| compound | space group | system | theory | result |
|---|---|---|---|---|
| K2MgCoH6 | P-3 | - | PBEsol | density of states within about 0.4 eV of the Fermi level 0.274 states/eV per atom |
| α-dipotassium tetrabromozincate | - | neutral K vacancy defect (Vac_K) (site 1 of 2), 28-atom cell | PBEsol | mean outward shift of the defect site's first shell of neighbours 0.073 Å; largest shift of a host atom 0.326 Å |
| SnGePbSi5 | Cm | - | PBEsol | density of states within about 0.4 eV of the Fermi level 0.111 states/eV per atom |
| Mo4NbTa3 | Im-3m | - | r2SCAN | density of states within about 0.4 eV of the Fermi level 0.740 states/eV per atom; elastic constant C12 156.4 GPa; elastic constant C44 60.58 GPa; energy of mixing from Ta3Mo5 and Ta3Nb5 in the Im-3m structure -45.72 meV/atom |
| As2Se3 (diarsenic triselenide) | P-3m1 | nanosheet, 3 layers | LDA | electron affinity 4.86 eV |
| Al2Cu2Pt | P3m1 | - | r²SCAN+SOC | density of states within about 0.2 eV of the Fermi level 0.304 states/eV per atom |
| Ga2In2P3As | Amm2 | - | HSE06 | theoretical widest gap near the Fermi level 1.397 eV; theoretical gap between filled and empty levels 1.397 eV |
| (110) Cu2AgLa8 surface | C2/m | 14.8 Å film | HISS | work function 2.69 eV |